Relaxed structures from a DFT study of interstitial H in amorphous Al-Sn-Zn oxide (Al:Sn:Zn = 1:2:4)

They can include metastable forms and reference structures, such as a clean host or a free molecule. Learned potentials proposed many of the starting structures, and made any amorphous part.

A periodic cell (Al10HO95Sn20Zn40, charge +1), relaxed in r2SCAN:
166
Lattice="12.6635 0 0 0 12.6635 0 0 0 12.6635" pbc="T T T"
O 5.754 7.786 0.083
O 11.613 4.323 0.177
Sn 9.635 11.836 0.192
Zn 3.546 11.892 0.38
Al 10.79 5.843 0.6
Zn 2.588 8.512 0.642
O 0.354 2.189 0.782
Zn 6.148 4.093 0.763
O 1.626 4.891 0.857
O 3.129 2.453 0.953
O 4.635 5.276 0.964
O 1.742 12.334 1.063
Zn 0.204 11.153 1.187
Al 8.984 3.461 1.39
O 9.265 5.193 1.399
Al 6.54 11.175 1.374
O 10.88 8.744 1.542
O 7.872 7.633 1.595
O 11.076 11.846 1.579
O 8.109 11.967 1.614
O 5.012 12.041 1.723
O 10.332 2.441 1.968
O 7.372 3.33 2.019
Zn 0.11 4.296 2.033
Sn 3.248 4.302 2.018
O 1.626 7.597 2.062
O 4.045 8.305 2.142
Sn 1.611 1.381 2.172
O 11.656 6.194 2.207
Sn 5.946 7.916 2.195
Sn 12.471 8.119 2.529
O 6.585 9.834 2.643
Zn 9.308 8.682 2.752
O 0.328 10.05 2.922
Zn 8.223 5.813 2.995
O 1.828 3.265 3.069
O 4.702 3.571 3.178
Al 2.908 7.596 3.306
O 12.573 1.18 3.372
Zn 11.372 11.205 3.424
Al 4.565 12.577 3.366
O 3.02 0.734 3.513
O 3.363 5.899 3.547
Zn 8.732 12.27 3.454
Zn 6.46 2.675 3.555
O 9.622 10.394 3.636
O 6.392 6.535 3.677
O 12.076 4.124 3.845
Sn 10.927 2.447 3.89
O 9.408 7.105 3.895
O 5.859 0.932 4.032
Sn 10.918 5.778 4.142
O 9.48 4.258 4.177
O 12.199 7.514 4.375
Al 6.428 10.173 4.44
O 9.426 1.151 4.472
O 2.606 8.837 4.513
O 4.831 11.181 4.502
Zn 2.744 2.508 4.662
Sn 4.833 4.916 4.684
Zn 1.225 10.337 4.713
O 7.463 11.582 4.808
O 5.312 8.803 4.879
O 6.501 3.86 5.133
O 12.327 11.485 5.124
Zn 0.213 0.639 5.223
Al 3.847 9.783 5.42
Zn 9.355 10.223 5.526
O 7.624 9.208 5.665
O 3.567 3.822 5.778
Zn 8.236 4.339 5.752
Sn 6.51 7.433 5.802
Sn 6.287 0.147 5.867
O 11.476 1.991 5.903
O 1.753 1.433 5.994
O 2.628 11.027 5.979
O 4.879 6.311 6.143
O 11.047 6.027 6.191
O 1.395 6.681 6.219
O 7.984 6.228 6.273
Sn 12.394 7.813 6.374
O 10.648 8.937 6.388
Zn 3.046 0.126 6.563
Sn 9.687 1.276 6.623
Zn 9.487 7.376 6.575
O 4.746 1.031 6.745
Zn 3.17 7.015 6.699
O 9.854 11.809 6.66
O 7.667 1.137 6.936
Zn 11.648 10.914 6.889
O 9.359 3.363 7.08
O 3.691 8.91 7.107
O 0.468 9.61 7.081
Zn 4.422 2.924 7.201
Zn 11.061 4.328 7.211
O 5.832 11.232 7.174
Zn 1.026 2.406 7.461
Zn 7.267 9.952 7.582
Zn 0.946 5.708 7.832
Zn 2.251 10.155 7.785
O 6.524 8.053 7.876
O 0.145 3.991 7.989
O 2.786 2.68 8.421
O 12.432 7.251 8.351
O 9.175 7.664 8.544
Zn 6.78 1.77 8.588
Zn 4.838 8.672 8.601
Zn 9.632 11.753 8.648
O 3.292 12.096 8.573
O 10.242 0.973 8.656
O 2.699 6.015 8.704
Al 5.062 11.792 8.705
O 0.808 0.903 8.771
O 5.431 3.242 8.775
Zn 8.938 4.09 8.956
Al 7.58 7.158 9.023
O 11.593 11.259 9.048
Zn 12.486 9.297 9.066
O 8.227 10.602 9.146
O 7.415 5.451 9.224
O 10.607 4.949 9.273
Zn 10.777 6.841 9.319
O 6.112 0.235 9.507
O 1.766 9.346 9.574
Sn 2.95 4.235 9.687
O 5.305 10.312 9.698
Sn 11.842 0.488 9.894
Sn 2.532 0.832 9.865
O 7.842 2.835 9.877
Zn 12.184 4.085 9.937
Zn 2.54 7.571 9.953
Zn 9.193 9.226 10.114
O 11.101 8.589 10.238
Sn 6.314 4.167 10.339
O 4.489 7.844 10.329
O 7.522 8.052 10.62
Zn 7.101 11.602 10.569
O 12.081 2.366 10.749
O 4.473 4.94 10.724
O 1.209 4.809 10.808
O 2.747 2.587 10.931
O 1.087 12.315 11.021
Zn 1.639 10.351 11.196
O 3.796 0.208 11.363
Zn 7.825 1.797 11.544
Sn 5.154 9.343 11.476
O 8.324 12.636 11.58
O 11.02 0.344 11.824
O 6.035 2.742 11.913
O 2.437 7.093 11.903
O 7.024 5.249 12.012
Zn 4.369 6.368 12.036
O 9.713 10.03 11.991
H 1.166 12.581 11.972
Zn 4.323 1.923 12.132
Al 1.102 5.972 12.204
O 9.816 7.005 12.197
Sn 11.249 8.663 12.218
Zn 1.543 3.168 12.306
Sn 7.821 7.015 12.322
O 3.367 9.993 12.286
O 9.225 2.784 12.426
O 12.277 6.862 12.449
O 6.391 10.615 12.355
O 0.342 9.708 12.513
Sn 11.185 2.317 12.604

A periodic cell (Al10HO95Sn20Zn40, charge +1), relaxed in HSE06:
166
Lattice="12.6635 0 0 0 12.6635 0 0 0 12.6635" pbc="T T T"
O 5.748 7.799 0.077
O 11.61 4.318 0.197
Sn 9.64 11.83 0.194
Zn 3.538 11.892 0.4
Al 10.79 5.842 0.61
Zn 2.614 8.483 0.649
Zn 6.159 4.093 0.742
O 0.347 2.171 0.776
O 1.624 4.888 0.868
O 4.614 5.239 0.934
O 3.117 2.455 0.959
O 1.734 12.338 1.082
Zn 0.202 11.141 1.185
Al 8.993 3.466 1.404
O 9.257 5.199 1.398
Al 6.539 11.18 1.377
O 10.901 8.723 1.542
O 7.869 7.654 1.562
O 11.072 11.838 1.573
O 8.113 11.952 1.611
O 5.015 12.045 1.736
O 10.342 2.451 1.979
O 7.374 3.319 2
Zn 0.105 4.297 2.042
Sn 3.246 4.297 2.016
O 1.632 7.598 2.079
O 4.058 8.289 2.143
Sn 1.608 1.387 2.172
O 11.659 6.187 2.213
Sn 5.96 7.938 2.177
Sn 12.479 8.101 2.534
O 6.574 9.839 2.649
Zn 9.323 8.684 2.739
O 0.327 10.028 2.918
Zn 8.223 5.835 2.993
O 1.831 3.265 3.063
O 4.694 3.581 3.171
Al 2.923 7.593 3.309
O 12.58 1.208 3.371
Zn 11.378 11.182 3.42
Al 4.567 12.583 3.376
O 3.02 0.738 3.503
Zn 6.449 2.678 3.54
O 3.372 5.894 3.539
Zn 8.722 12.27 3.455
O 9.622 10.399 3.634
O 6.401 6.586 3.655
Sn 10.927 2.452 3.893
O 12.065 4.125 3.853
O 9.425 7.106 3.878
O 5.86 0.932 4.043
Sn 10.916 5.774 4.138
O 9.486 4.265 4.168
O 12.195 7.507 4.372
Al 6.418 10.179 4.447
O 9.436 1.154 4.469
O 2.624 8.836 4.513
O 4.825 11.187 4.511
Zn 2.732 2.506 4.667
Sn 4.823 4.908 4.679
Zn 1.243 10.339 4.697
O 7.45 11.583 4.811
O 5.312 8.818 4.899
O 6.507 3.896 5.089
O 12.354 11.495 5.108
Zn 0.214 0.659 5.215
Al 3.851 9.785 5.434
Zn 9.347 10.216 5.517
Zn 8.237 4.346 5.742
O 7.616 9.21 5.673
O 3.583 3.813 5.773
Sn 6.501 7.44 5.791
Sn 6.284 0.142 5.871
O 11.462 1.991 5.891
O 1.756 1.429 6.013
O 2.632 11.015 5.999
O 4.874 6.32 6.107
O 11.041 6.023 6.177
O 7.969 6.243 6.246
O 1.382 6.694 6.22
Sn 12.377 7.806 6.364
O 10.646 8.932 6.369
Zn 3.047 0.118 6.591
Sn 9.69 1.273 6.609
Zn 9.48 7.373 6.568
O 9.869 11.813 6.642
O 4.75 1.024 6.735
Zn 3.164 7.018 6.678
O 7.681 1.114 6.923
Zn 11.655 10.912 6.855
O 9.356 3.353 7.067
O 3.693 8.897 7.117
O 0.448 9.593 7.069
Zn 4.425 2.918 7.214
Zn 11.062 4.322 7.203
O 5.83 11.239 7.186
Zn 1.058 2.413 7.489
Zn 7.256 9.95 7.595
Zn 0.934 5.722 7.83
Zn 2.23 10.105 7.771
O 6.522 8.043 7.873
O 0.147 3.996 7.989
O 12.406 7.257 8.33
O 2.804 2.727 8.442
O 9.169 7.658 8.531
O 10.259 0.97 8.635
Zn 6.82 1.755 8.591
Zn 4.851 8.677 8.611
Zn 9.655 11.743 8.626
O 3.307 12.14 8.603
O 5.51 3.234 8.728
O 2.669 6.018 8.726
Al 5.067 11.804 8.719
O 0.818 0.932 8.824
Zn 8.937 4.087 8.945
Al 7.582 7.149 9.015
Zn 12.467 9.291 9.061
O 8.246 10.6 9.146
O 11.605 11.278 9.053
O 7.416 5.447 9.22
O 10.605 4.947 9.26
Zn 10.765 6.839 9.311
O 6.134 0.228 9.513
O 1.746 9.343 9.575
Sn 2.909 4.255 9.71
O 5.299 10.319 9.711
Sn 11.831 0.499 9.898
Sn 2.528 0.826 9.906
O 7.862 2.838 9.893
Zn 12.171 4.073 9.93
Zn 2.531 7.574 9.971
Zn 9.188 9.217 10.126
Sn 6.317 4.153 10.313
O 4.478 7.864 10.341
O 11.094 8.582 10.25
O 7.543 8.029 10.617
Zn 7.118 11.599 10.573
O 4.479 4.93 10.674
O 12.044 2.366 10.754
O 1.194 4.808 10.824
O 2.729 2.591 10.932
O 1.093 12.314 11.042
Zn 1.626 10.346 11.199
O 3.789 0.223 11.389
Sn 5.133 9.355 11.486
Zn 7.837 1.803 11.556
O 8.32 12.633 11.61
O 11.008 0.349 11.821
O 6.031 2.752 11.89
O 2.438 7.074 11.912
O 7.001 5.268 11.989
Zn 4.392 6.347 12.014
O 9.725 10.028 12.007
H 1.173 12.574 11.99
Zn 4.319 1.942 12.137
Al 1.096 5.967 12.222
O 9.817 6.999 12.205
Sn 11.248 8.655 12.223
Zn 1.539 3.169 12.324
Sn 7.827 7.006 12.314
O 3.359 9.991 12.294
O 9.237 2.778 12.449
O 6.372 10.61 12.365
O 12.275 6.859 12.456
O 0.32 9.705 12.502
Sn 11.184 2.316 12.613

A periodic cell (Al10HO95Sn20Zn40, charge -1), relaxed in r2SCAN:
166
Lattice="12.6635 0 0 0 12.6635 0 0 0 12.6635" pbc="T T T"
O 11.548 4.333 0.114
O 5.789 7.808 0.063
Sn 9.633 11.863 0.196
Al 10.766 5.853 0.554
Zn 3.362 11.646 0.565
O 0.337 2.355 0.829
Zn 6.088 4.086 0.783
Zn 2.567 8.826 0.78
O 3.095 2.553 0.855
O 1.612 4.948 0.877
O 4.631 5.35 0.936
O 1.654 12.458 1.148
Zn 0.229 11.209 1.166
Al 8.979 3.446 1.304
O 9.252 5.176 1.393
Al 6.535 11.181 1.36
O 7.874 7.608 1.604
O 10.858 8.77 1.552
H 2.599 10.3 1.592
O 11.069 11.874 1.582
O 8.107 11.967 1.622
O 5.028 12.043 1.736
O 10.3 2.414 1.918
O 7.383 3.236 1.925
Zn 0.075 4.265 1.921
Sn 3.237 4.353 1.983
O 1.609 7.573 2.064
Sn 1.592 1.456 2.18
O 11.614 6.226 2.152
Sn 5.957 7.912 2.182
O 4.072 8.233 2.153
Sn 12.473 8.142 2.511
O 6.592 9.831 2.637
Zn 9.311 8.687 2.763
O 4.836 3.664 2.985
Zn 8.22 5.828 2.957
O 0.256 10.054 3.002
O 1.897 3.277 3.092
Al 2.892 7.582 3.295
O 12.547 1.253 3.399
Zn 11.368 11.247 3.43
Al 4.544 12.566 3.36
O 3.022 0.761 3.511
Zn 6.485 2.643 3.491
O 3.365 5.889 3.538
Zn 8.728 12.258 3.462
O 12.082 4.13 3.747
O 6.4 6.521 3.673
O 9.62 10.4 3.652
Sn 10.891 2.475 3.838
O 9.399 7.091 3.888
O 5.798 0.962 4.058
Sn 10.928 5.773 4.077
O 9.52 4.219 4.193
O 12.209 7.46 4.342
Al 6.414 10.185 4.433
O 9.448 1.135 4.478
O 2.597 8.826 4.504
O 4.81 11.175 4.498
Sn 4.93 4.945 4.564
Zn 2.798 2.448 4.662
Zn 1.166 10.309 4.798
O 7.423 11.613 4.79
O 5.312 8.805 4.874
O 6.59 3.875 5.016
O 12.306 11.602 5.14
Zn 0.223 0.743 5.244
Al 3.828 9.773 5.403
Zn 9.361 10.187 5.535
O 3.756 3.748 5.598
O 7.613 9.226 5.659
Zn 8.258 4.341 5.765
Sn 6.503 7.442 5.811
Sn 6.246 0.169 5.871
O 11.42 2.148 5.905
O 2.646 11.041 6.017
O 1.757 1.486 6.054
O 11.044 5.944 6.141
O 4.89 6.282 6.11
O 1.384 6.579 6.247
O 7.977 6.227 6.262
Sn 12.4 7.738 6.331
O 10.646 8.89 6.361
Sn 9.672 1.262 6.626
Zn 9.511 7.319 6.586
O 9.82 11.805 6.642
Zn 2.995 0.143 6.684
Zn 3.165 6.932 6.749
O 4.73 1.041 6.828
O 0.513 9.557 6.83
Zn 11.663 10.897 6.845
O 7.65 1.14 6.939
Zn 11.13 4.086 6.883
O 9.326 3.356 7.127
O 3.685 8.866 7.074
Zn 4.42 3.006 7.191
O 5.843 11.25 7.161
Zn 1.073 2.504 7.559
Zn 7.266 9.967 7.593
Zn 2.221 10.08 7.746
Zn 0.924 5.686 7.914
O 6.534 8.057 7.86
O 12.642 4.025 8.043
O 2.695 3.395 8.068
O 12.363 7.283 8.323
O 9.173 7.64 8.532
O 10.355 0.94 8.637
Zn 6.744 1.777 8.59
Zn 4.823 8.647 8.564
Zn 9.688 11.746 8.638
O 3.321 12.07 8.647
Al 5.086 11.797 8.698
O 0.942 0.974 8.767
O 5.396 3.227 8.805
O 2.647 6.184 8.773
O 11.637 11.195 8.906
Zn 9.006 4.106 9.001
Al 7.576 7.149 9.01
Zn 12.431 9.269 9.031
O 8.263 10.621 9.135
O 7.389 5.449 9.209
Zn 10.76 6.815 9.364
O 6.109 0.237 9.539
O 1.683 9.355 9.504
O 5.415 10.287 9.619
Sn 2.959 4.349 9.709
O 10.509 4.998 9.697
Sn 11.983 0.414 9.893
O 7.836 2.839 9.853
Zn 12.129 4.088 9.998
Zn 2.547 7.685 10.03
Sn 2.458 0.546 10.111
Zn 9.178 9.224 10.114
O 11.062 8.596 10.246
Sn 6.309 4.168 10.343
O 4.543 7.817 10.285
O 7.521 8.054 10.6
Zn 7.124 11.601 10.571
O 2.784 2.495 10.722
O 12.205 2.33 10.764
O 4.485 4.976 10.764
O 1.254 4.809 10.876
O 0.937 12.165 10.893
Zn 1.558 10.346 11.179
Sn 5.207 9.343 11.405
Zn 7.803 1.81 11.528
O 3.749 0.11 11.589
O 8.295 12.654 11.608
O 10.986 0.355 11.782
O 6.011 2.74 11.903
O 7.056 5.217 12.02
O 2.43 7.213 11.962
O 3.399 9.968 11.964
O 9.692 10.059 11.988
Zn 4.317 1.87 12.123
Zn 4.307 6.45 12.052
Zn 1.574 3.122 12.189
Al 1.134 6.05 12.243
O 9.779 7.046 12.222
Sn 11.218 8.68 12.228
O 9.245 2.786 12.348
Sn 7.789 7.01 12.311
O 6.43 10.595 12.345
O 12.252 6.869 12.404
O 0.281 9.715 12.534
Sn 11.2 2.308 12.554

A periodic cell (Al10HO95Sn20Zn40, charge -1), relaxed in HSE06:
166
Lattice="12.6635 0 0 0 12.6635 0 0 0 12.6635" pbc="T T T"
O 11.538 4.326 0.132
O 5.786 7.821 0.057
Sn 9.642 11.856 0.201
Al 10.761 5.848 0.565
Zn 3.357 11.666 0.572
O 0.332 2.346 0.829
Zn 6.098 4.085 0.76
Zn 2.557 8.822 0.785
O 3.088 2.556 0.863
O 1.611 4.942 0.881
O 4.612 5.316 0.907
Zn 0.243 11.187 1.178
O 1.65 12.466 1.173
Al 8.987 3.444 1.321
O 9.244 5.174 1.401
Al 6.535 11.182 1.364
O 7.861 7.614 1.585
O 10.876 8.744 1.557
H 2.545 10.3 1.596
O 8.113 11.949 1.622
O 11.071 11.858 1.578
O 5.03 12.039 1.747
O 10.31 2.419 1.933
O 7.383 3.227 1.911
Zn 0.067 4.261 1.923
Sn 3.236 4.351 1.981
O 1.607 7.563 2.076
O 4.076 8.226 2.145
Sn 1.596 1.466 2.183
O 11.613 6.212 2.16
Sn 5.958 7.933 2.169
Sn 12.476 8.115 2.52
O 6.585 9.831 2.643
Zn 9.324 8.683 2.759
Zn 8.206 5.857 2.943
O 4.827 3.677 2.984
O 0.248 10.02 3.009
O 1.905 3.28 3.087
Al 2.902 7.582 3.289
O 12.559 1.28 3.401
Zn 11.373 11.221 3.43
Al 4.553 12.572 3.368
O 3.037 0.775 3.501
Zn 6.472 2.651 3.482
O 3.373 5.889 3.526
Zn 8.721 12.254 3.465
O 6.388 6.556 3.652
O 9.619 10.399 3.654
Sn 10.897 2.477 3.844
O 12.079 4.128 3.755
O 9.409 7.079 3.873
O 5.814 0.956 4.063
Sn 10.923 5.759 4.076
O 9.54 4.204 4.203
O 12.196 7.443 4.341
Al 6.409 10.189 4.44
O 9.469 1.13 4.481
O 2.616 8.821 4.502
O 4.812 11.18 4.507
Sn 4.927 4.952 4.555
Zn 2.802 2.456 4.666
Zn 1.173 10.297 4.797
O 7.418 11.61 4.797
O 5.316 8.817 4.889
O 6.598 3.913 4.978
O 12.326 11.61 5.129
Zn 0.233 0.755 5.236
Al 3.832 9.773 5.41
Zn 9.356 10.18 5.532
O 3.774 3.755 5.597
O 7.606 9.227 5.672
Zn 8.262 4.344 5.758
Sn 6.495 7.452 5.811
Sn 6.252 0.164 5.875
O 11.418 2.142 5.902
O 2.655 11.029 6.033
O 1.77 1.482 6.06
O 11.038 5.939 6.132
O 4.887 6.295 6.082
O 7.962 6.24 6.239
O 1.368 6.592 6.247
Sn 12.381 7.733 6.319
O 10.642 8.883 6.35
Sn 9.681 1.256 6.617
Zn 9.506 7.311 6.584
O 9.834 11.809 6.631
Zn 3.009 0.136 6.698
Zn 3.156 6.932 6.732
O 4.743 1.042 6.806
O 0.505 9.541 6.786
Zn 11.676 10.902 6.827
O 7.668 1.123 6.926
Zn 11.138 4.074 6.876
O 9.329 3.344 7.12
O 3.69 8.853 7.081
Zn 4.43 3.006 7.195
O 5.846 11.261 7.176
Zn 1.104 2.511 7.568
Zn 7.256 9.967 7.609
Zn 2.198 10.026 7.721
Zn 0.907 5.708 7.913
O 6.532 8.049 7.862
O 12.656 4.029 8.036
O 2.721 3.402 8.094
O 12.341 7.303 8.305
O 9.168 7.633 8.523
O 10.371 0.93 8.625
Zn 6.783 1.767 8.592
Zn 4.835 8.658 8.575
Zn 9.706 11.735 8.62
Al 5.092 11.813 8.714
O 3.341 12.129 8.669
O 0.936 0.996 8.792
O 5.46 3.221 8.77
O 2.622 6.186 8.785
O 11.651 11.199 8.898
Zn 9.005 4.104 8.995
Al 7.579 7.14 9.006
Zn 12.408 9.266 9.039
O 8.279 10.616 9.142
O 7.389 5.444 9.204
Zn 10.751 6.816 9.361
O 6.138 0.233 9.543
O 1.663 9.355 9.498
O 5.405 10.298 9.635
Sn 2.929 4.369 9.724
O 10.517 4.995 9.672
Sn 11.98 0.42 9.897
O 7.85 2.843 9.871
Zn 12.123 4.071 9.986
Zn 2.533 7.689 10.043
Sn 2.448 0.567 10.119
Zn 9.17 9.213 10.133
Sn 6.312 4.159 10.324
O 4.526 7.844 10.298
O 11.053 8.586 10.266
O 7.538 8.031 10.599
Zn 7.14 11.597 10.58
O 2.767 2.511 10.725
O 4.492 4.98 10.714
O 12.176 2.326 10.77
O 1.243 4.816 10.883
O 0.933 12.18 10.884
Zn 1.543 10.357 11.17
Sn 5.177 9.36 11.418
Zn 7.812 1.812 11.54
O 3.73 0.132 11.588
O 8.294 12.649 11.641
O 10.978 0.357 11.783
O 6.004 2.749 11.881
O 7.041 5.232 12
Zn 4.316 6.44 12.036
O 2.425 7.202 11.966
O 3.384 9.983 11.972
O 9.703 10.055 12.008
Zn 4.307 1.888 12.119
Zn 1.571 3.133 12.207
O 9.772 7.041 12.238
Sn 11.216 8.67 12.239
Al 1.127 6.048 12.257
Sn 7.786 7.007 12.306
O 9.255 2.774 12.373
O 12.247 6.866 12.415
O 6.411 10.591 12.354
O 0.263 9.713 12.518
Sn 11.2 2.305 12.562

A periodic cell (Al10HO95Sn20Zn40, charge -1), relaxed in r2SCAN:
166
Lattice="12.6635 0 0 0 12.6635 0 0 0 12.6635" pbc="T T T"
O 5.589 7.831 0.049
Sn 9.548 11.816 0.203
Zn 12.626 11.922 0.259
Al 10.827 5.731 0.526
Zn 3.391 11.835 0.497
O 0.415 1.96 0.583
Zn 6.234 4.015 0.768
Zn 2.405 8.521 0.763
O 3.141 2.415 0.922
O 1.695 4.835 0.859
O 4.739 5.26 0.926
O 9.223 5.108 1.256
O 1.649 12.201 1.318
Al 9.057 3.374 1.394
Al 6.471 11.097 1.391
O 7.635 7.365 1.54
O 11.033 12.042 1.52
O 11.133 8.698 1.65
O 8.034 11.912 1.638
O 4.956 11.983 1.765
O 10.568 2.63 1.951
O 7.447 3.12 1.952
Sn 3.394 4.237 1.986
O 11.622 5.915 2.14
Sn 1.589 1.394 2.168
Sn 5.772 7.782 2.157
O 3.819 8.061 2.186
Sn 0.332 8.257 2.323
H 1.136 10.87 2.441
O 6.452 9.717 2.6
Zn 0.655 4.878 2.706
Zn 8.26 5.946 2.807
O 1.924 3.275 3.081
O 4.899 3.49 3.052
O 1.371 6.661 3.064
O 0.568 10.354 3.064
Zn 10.068 8.751 3.268
Zn 11.57 11.542 3.328
O 12.593 1.222 3.402
Zn 8.785 12.3 3.434
Al 4.54 12.531 3.403
O 3.02 0.738 3.513
Zn 6.586 2.535 3.524
O 3.635 5.736 3.575
Al 2.885 7.342 3.558
O 6.401 6.488 3.731
O 9.863 10.595 3.696
Sn 11.011 2.58 3.909
O 9.379 7.093 3.887
O 5.808 0.894 4.104
O 9.582 4.25 4.106
Sn 10.948 5.833 4.054
O 12.211 4.22 4.199
O 11.965 7.923 4.162
O 9.479 1.216 4.42
Al 6.412 10.1 4.394
O 4.83 11.128 4.517
Sn 5.056 4.808 4.647
O 2.62 8.787 4.554
Zn 2.849 2.423 4.655
O 7.458 11.533 4.734
O 5.304 8.755 4.904
Zn 1.201 10.396 4.971
O 6.685 3.739 5.079
O 12.303 11.64 5.189
Zn 0.25 0.745 5.305
Al 3.847 9.733 5.444
Zn 9.29 10.331 5.511
O 7.636 9.173 5.632
O 3.801 3.67 5.668
Zn 8.358 4.377 5.676
Sn 6.506 7.383 5.791
Sn 6.297 0.073 5.887
O 11.491 2.041 5.925
O 1.806 1.496 6.051
O 11.061 6.13 6.106
O 2.721 11.036 6.077
O 4.91 6.212 6.157
O 1.369 6.678 6.172
Sn 12.381 7.864 6.198
O 8.014 6.217 6.281
O 10.611 9.021 6.368
Sn 9.708 1.292 6.59
Zn 9.484 7.433 6.559
Zn 2.991 0.153 6.732
O 9.774 11.852 6.656
Zn 3.18 6.909 6.763
O 0.535 9.627 6.805
Zn 11.593 10.9 6.846
O 4.795 0.903 6.911
O 7.684 1.122 6.901
O 9.393 3.382 7.055
O 3.684 8.835 7.115
Zn 4.459 2.869 7.228
Zn 11.088 4.393 7.177
O 5.891 11.176 7.2
Zn 1.036 2.527 7.51
Zn 7.319 9.885 7.581
Zn 0.849 5.808 7.845
Zn 2.229 10.052 7.783
O 6.513 8.033 7.864
O 0.092 4.08 8.071
O 2.771 3.062 8.217
O 12.352 7.412 8.241
O 9.141 7.697 8.506
O 10.28 0.934 8.627
Zn 6.864 1.733 8.585
Zn 4.854 8.71 8.598
Zn 9.591 11.763 8.638
O 0.894 0.934 8.706
O 5.522 3.163 8.75
O 2.616 6.123 8.713
Al 5.08 11.847 8.679
O 3.299 12.092 8.665
Zn 8.911 4.114 8.895
O 11.588 11.184 8.905
Al 7.574 7.133 8.998
Zn 12.385 9.301 9.085
O 10.551 5.024 9.215
O 7.376 5.432 9.179
O 8.234 10.569 9.16
Zn 10.754 6.897 9.281
O 6.147 0.235 9.537
O 1.675 9.338 9.536
Sn 2.872 4.307 9.681
O 5.297 10.348 9.711
Sn 11.922 0.408 9.815
O 7.897 2.838 9.892
Zn 2.487 7.613 9.995
Sn 2.419 0.632 10.055
Zn 12.007 4.152 10.143
Zn 9.151 9.214 10.193
Sn 6.298 4.127 10.308
O 4.423 7.891 10.292
O 11.031 8.566 10.303
O 12.038 2.283 10.637
O 7.531 7.975 10.616
Zn 7.046 11.519 10.582
O 4.456 4.94 10.679
O 2.756 2.514 10.819
O 1.224 4.787 10.842
O 0.947 12.236 10.944
Zn 1.547 10.341 11.179
O 3.753 0.115 11.501
Zn 7.795 1.742 11.512
Sn 5.011 9.382 11.493
O 8.305 12.58 11.531
O 11.07 0.198 11.767
O 6.024 2.697 11.883
O 7.02 5.175 11.956
Zn 4.343 6.367 12.016
O 2.428 7.097 11.953
Zn 4.328 1.867 12.083
O 9.59 9.963 12.107
Al 1.119 5.937 12.239
Zn 1.597 3.147 12.299
O 11.469 4.318 12.284
Sn 7.826 6.926 12.293
O 9.819 7.013 12.271
Sn 11.203 8.66 12.308
O 0.042 10.003 12.316
O 3.238 9.974 12.312
O 12.299 6.838 12.443
O 6.315 10.607 12.356
Sn 11.236 2.294 12.525
O 9.241 2.495 12.523
